First-principles data

Compound	Space group	Functional	Remark	Energy relative to the ordered R-3m structure [meV/atom]
ordered Mg0.5Zn0.5O	Fd-3m	PBE	doubtful: it includes the strain energy of another functional's geometry	0.149
ordered TlCl0.5Br0.5	Imma	TPSS	doubtful: it includes the strain energy of another functional's geometry	2.972
In2CO	Fd-3m	PBEsol+D3(BJ)	doubtful: it includes the strain energy of another functional's geometry	14.40
NiCo	Imma	EAM (force field)	-	30.95
SnPbS2	Fd-3m	r2SCAN+SOC	doubtful: it includes the strain energy of another functional's geometry	0.004
ScTaC2	P4/mmm	r²SCAN	doubtful: it includes the strain energy of another functional's geometry	60.71
ordered Sr0.5Ca0.5F2	Imma	PBEsol	-	0.521
AlMg	Imma	PET-OMAD-S (machine-learned potential)	-	-14.73
Zr2CN	P4/mmm	PET-MAD-S 1.6 (machine-learned potential)	-	17.34
InAg	Imma	PBE	doubtful: it includes the strain energy of another functional's geometry	0.343
NbVC2	Fd-3m	PBEsol	doubtful: it includes the strain energy of another functional's geometry	0.927
CdPbTe2	Fd-3m	MS2	doubtful: it includes the strain energy of another functional's geometry	-2.550